Computed values

## SnCd₅S₃Te₃ in Cm, No. 8, on the lattice of SnGe5S3Te3
DFT (LDA) results
calculated Eg: 0.00 eV

## Fr₂AsOF₅ in I4mm, No. 107, at 4.5 GPa
DFT (r2SCAN) results
calculated Eg: 3.93 eV

## C8H2Cl4O4 in C2/m, at 3 GPa
rVV10 results
calculated Eg: 3.17 eV

## VAg₃ in P6₃/mmc, No. 194
PBEsol+DMFT results
calculated Eg: 0.00 eV

## CoRhCl₆ in R3̄, No. 148, at 3 GPa
DFT (LDA) results
calculated Eg: 0.00 eV

## NdGaO3 in Pnma, +1% biaxial strain in the (001) plane
LAK results
remark: doubtful
calculated Eg: 2.31 eV
lab value: unstrained NdGaO3 (Pnma): band gap 3.8 eV (single crystal)

## C3H3BrN2O3 in P21/m, +1% biaxial strain in the (100) plane
HSE06+D3 results
calculated Eg: 4.33 eV

## HfSnSSe₃ in Cm, No. 8
optPBE-vdW results
calculated Eg: 0.00 eV